| Compound | Space group | Case | Theory | Energy of substitution [eV] |
|---|---|---|---|---|
| strontium palladium copper silicide Sr₂Pd₄CuSi₃ | P4̄m2 | Ga-on-Si substitution (4-fold site), site fraction 1/12 | PET-OMat-S (machine-learned potential) | -0.2 |